Calculated properties

formula; space group; system; method; remark; isotropic hyperfine parameter a for ²⁷Al [MHz]; ²⁷Al anisotropic hyperfine constant b (A∥ = a + 2b) [MHz]
wurtzite AlN; P63mc; vacancy of N next to interstitial H, charge -1, spin 1/2, about C1 symmetry, nucleus: Al with 1 H at 1.65 Å and 3 N at 1.94 to 1.96 Å, 3.08 Å from the atom with the most spin, mean of 2 alike; PBEsol on HSE06 geometries; the isotropic part lacks core polarization; 92.0; 8.37
alpha-Al2O3; R-3c; interstitial Cu, charge +3, spin 1, about S6 symmetry, nucleus: Al with 6 O at 1.81 to 2.12 Å, 3.73 Å from the atom with the most spin, mean of 6 alike; HSE06; the isotropic part lacks core polarization; -0.26; 0.56